DFT results

A sheet of Al4Te2SeS was studied in rSCAN (remark: doubtful), where its ionization potential equals 5.3 eV.
the theta-aluminum oxide (100) surface (5.8 Å thick film) was studied in HSE06@PBE, where its ionization potential equals 8.4 eV.
Within RPBE, the (11-20) surface of Li2FCl in P3m1 (7.1 Å film) is found to have an ionization potential of 7.2 eV.
A free-standing 2D crystal of Mo2SSe3 in Cm, monoclinic (thickness of 2 layers) was studied in optB88-vdW (remark: doubtful), where its ionization potential equals 5.0 eV.
the rhombohedral lanthanum gallate (11-20) surface in R-3c, rhombohedral (11.2 Å thick film) was studied in DFT-PBE, where its ionization potential equals 6.1 eV.
the CuPt-ordered GaAlAs2 (11-20) surface (8.0 Å thick film) was studied in HSE06@PBE, where its ionization potential equals 5.5 eV.
The (110) face of silver aluminium telluride (AgAlTe2) in I-42d, tetragonal (8.8 Å thick film) was studied in DFT-PBEsol, where its ionization potential equals 5.3 eV.
The (101) surface of SrBaH4 in P4/mmm (14.1 Å film) was studied in DFT (r2SCAN), where its ionization potential equals 4.2 eV.